## monoclinic Au3In20NbSe32 [Cm]
r²SCAN+rVV10 results
bulk modulus B0: 31 GPa